With DFT-LDA, we obtain for a neutral strontium-site vacancy (site 2 of 2) in rhombohedral BrIN2Sr4 (space group R-3m, No. 166) (supercell of 32 atoms) (remark: doubtful: the moment doesn't fit the electron count, so bands are partly filled on this k-mesh) a net spin magnetization integrated over the cell of 1.788 μB and a largest single-site spin moment (m_max) of 0.515 μB.

With EV93, we obtain for Se substituting for S in Y2CuS2Te2O14 (space group P-1) (1 in 6) (remark: doubtful: the run may have ended in a false, metastable or unconverged electronic or spin state) a net spin magnetization integrated over the cell of 1.003 μB and a largest single-site spin moment (m_max) of 0.632 μB.

With SCAN, we obtain for a substitutional carbon impurity at the nitrogen site (site 2 of 5) in rhombohedral AlN (space group R3m, No. 160) (1-in-35 replacement) a net spin magnetization integrated over the cell of 1 μB and a largest single-site spin moment (m_max) of 0.312 μB.

Calculations on a substitutional platinum impurity at the manganese site in Heusler Co2MnSn (1-in-8 replacement) with GGA-PBEsol yield a net spin magnetization integrated over the cell of 38.99 μB and a largest single-site spin moment (m_max) of 3.211 μB.